First-principles data

1. SrNpN3 (C2/m), 237Np Mössbauer spectrum: r2SCAN site-averaged isomer shift δIS (rel. to NpAl2) -68 mm/s
2. monoclinic CsNp2O7 (Pm, monoclinic), 237Np Mössbauer effect: r2SCAN site-averaged isomer shift δIS (rel. to NpAl2) -65 mm/s
3. monoclinic SrNp4O12 (C2/m, monoclinic), 237Np Mössbauer effect: r2SCAN site-averaged isomer shift δIS (rel. to NpAl2) -45 mm/s
4. Rb2Np3IrO12 (P1), 237Np Mössbauer spectrum: r2SCAN site-averaged isomer shift δIS (rel. to NpAl2) -57 mm/s
5. PbMnNpO5 (P-1), 237Np Mössbauer spectrum: r2SCAN site-averaged isomer shift δIS (rel. to NpAl2) -57 mm/s
6. Pa2Np2S7 (Cm), 237Np Mössbauer spectrum: r2SCAN site-averaged isomer shift δIS (rel. to NpAl2) 23 mm/s
7. monoclinic K4LaNp3O12 (C2/m, monoclinic), 237Np Mössbauer effect: r2SCAN site-averaged isomer shift δIS (rel. to NpAl2) -52 mm/s
8. monoclinic K2ScNp3O12 (C2/m, monoclinic), 237Np Mössbauer effect: r2SCAN site-averaged isomer shift δIS (rel. to NpAl2) -69 mm/s